Computed values

- monoclinic Au6Mn2Pd3 in C2/m, monoclinic: OFR2 (remark: doubtful: it includes the strain energy of another functional's geometry) heat of formation -0.19 eV per atom
- SnSi4 in Imm2: DFT (r2SCAN) unit-cell edge length a 4.000 Å, b-axis length 20.08 Å, unit cell dimension c 5.656 Å